Computed values

## monoclinic Ir1 O5 Sr1 Zn1 (C2/c, monoclinic), Cu substituting for Zn (Cu_{Zn}), 1 in 4
PBEsol results
remark: doubtful
substitution energy: 1.52 eV

## CdHgOSe (Pca21), Cu substituting for Hg, 1 in 8
PBEsol results
substitution energy: 0.46 eV

## tetragonal Cr1 Mn1 Si2 Y1 (I-4m2, tetragonal), Ti substituting for Mn (Ti_{Mn}), 1 in 5
HSE06 results
substitution energy: -0.30 eV

## monoclinic Ag2 S1 Sn1 Te2 (Cm, monoclinic), Bi substituting for Te (Bi_{Te}), 1 in 12
PBEsol results
substitution energy: 0.97 eV

## hexagonal In1 Sn1 (P-6m2, hexagonal), Ga substituting for In (Ga_{In}), 1 in 18
LDA results
remark: doubtful: it includes the strain energy of another functional's geometry
substitution energy: 0.20 eV

## orthorhombic calcium orthostannate (Pbam, orthorhombic), Mg substituting for Ca (Mg_{Ca}), 1 in 8
PBEsol results
substitution energy: 1.32 eV

## tetragonal digallium pentatelluride (I4/m, tetragonal), W substituting for Te (W_{Te}) (4-fold site), 1 in 20
r2SCAN+rVV10 results
substitution energy: 2.97 eV

## trigonal Se1 Sn3 Te2 (P-3m1, trigonal), S substituting for Se (S_{Se}), 1 in 4
HSE06 results
remark: doubtful: it includes the strain energy of another functional's geometry
substitution energy: 0.11 eV